DFT results

formula & functional & remark & Eth (thermochemical, 0 K) [eV] \\
\hline
ionizing collision of an electron with a free W(CF3)F5 molecule producing W(CF3)F4 + F⁺ + 2e & r2SCAN-D4//ωB97X-D3(BJ) & not checked against measurements & 22.28 \\
ionizing collision of an electron with a free ZrCl4(CO) molecule producing ZrCl3(CO) + Cl⁺ + 2e & PBE0-D3(BJ)//ωB97X-D3(BJ) & not checked against measurements & 17.29 \\